First-principles data

β′-AgCd by PBE => density of states within about 0.4 eV of the Fermi level 0.247 states/eV per atom
ordered Al0.5Ga0.5Sb (C222) by PBEsol => calculated band gap 0.00 eV
Co2PdNi (Pmmm), (110) surface, 6.2 Å film by SevenNet-0 (machine-learned potential) => surface energy 1.56 J/m²
SiGe (P3m1) by PBE => lattice constant a 3.948 Å, lattice constant c 6.501 Å